* orthorhombic IrRuO4 (space group Cmmm, orthorhombic): r2SCAN maximum integrated spin magnetization within an atomic sphere 0.50 Bohr magnetons